We ran HSE06+D3(BJ) on C6H22N2O6P2 in P21/c, no. 14 (remark: doubtful: it includes the strain energy of another functional's geometry) and found that its formation energy per atom is -0.69 eV per atom.
We ran r2SCAN+rVV10 on La5O12Sn2 in C2/m, no. 12 and found that its formation energy per atom is -3.08 eV per atom.
When HfVCr2N2 in Amm2 is calculated with r2SCAN (remark: doubtful), the formation energy per atom is -0.76 eV per atom.
We ran PET-OMAD-S (machine-learned potential) on CCd2LaOs2 in P4/mmm, no. 123 and found that its formation energy per atom is 0.12 eV per atom.